Computed values

Compound & Space group & experiment & Method & Result \\
\hline
monoclinic NaAlWO5 & Cc & - & r2SCAN meta-GGA & density 5.22 g/cm³; energy above competing phases 22 meV/atom; cohesive energy 5.97 eV/atom \\
orthorhombic Rb2Se & Pnma & Rb2Se (Fm-3m): cohesive energy = 2.78 eV per atom (heats of formation); Rb2Se (cubic, Fm-3m): density = 3.22 g/cm³ (298 K) & r2SCAN meta-GGA & density 3.54 g/cm³; energy above competing phases 11 meV/atom; cohesive energy 2.59 eV/atom \\
orthorhombic Ta2NbMoAs4 & Pmm2 & - & rev-vdW-DF2 & density 10.33 g/cm³; energy above competing phases 23 meV/atom; states at Fermi level 0.38 per eV per atom \\
rhombohedral MgTi2B2O2 & R-3m & - & r2SCAN+rVV10 & density 4.55 g/cm³; energy above competing phases 48 meV/atom; cohesive energy 6.40 eV/atom; states at Fermi level 0.23 per eV per atom \\
hexagonal SrNi2Ge & P63/mmc & - & r2SCAN+rVV10 & density 6.14 g/cm³; energy above competing phases 5 meV/atom; cohesive energy 4.36 eV/atom; states at Fermi level 0.55 per eV per atom \\
tetragonal ThSnSe & I4/mmm & - & DFT (PBEsol) & density 9.30 g/cm³; states at Fermi level 0.39 per eV per atom \\
monoclinic CsCrSbO6 & P21/m & - & r2SCAN meta-GGA & density 4.14 g/cm³; energy above competing phases 1 meV/atom; cohesive energy 4.44 eV/atom \\
orthorhombic Mg2WMo2O8 & Cmc21 & - & r2SCAN meta-GGA & density 6.42 g/cm³; energy above competing phases 3 meV/atom; cohesive energy 5.93 eV/atom \\
Li2Hg2Al & I4mm & - & DFT (PBEsol) & density 8.52 g/cm³; states at Fermi level 0.30 per eV per atom \\
rhombohedral Ag3PbSeI3 & R3m & - & r2SCAN meta-GGA & density 6.23 g/cm³; energy above competing phases 40 meV/atom; cohesive energy 2.58 eV/atom \\
tetragonal ScCuH2 & P4/mmm & - & r2SCAN meta-GGA & density 4.95 g/cm³; energy above competing phases 253 meV/atom; cohesive energy 3.46 eV/atom; states at Fermi level 0.26 per eV per atom \\
cubic Ir4HgP12 & Im-3 & - & r2SCAN meta-GGA & density 8.36 g/cm³; energy above competing phases 70 meV/atom; cohesive energy 4.73 eV/atom; states at Fermi level 0.01 per eV per atom \\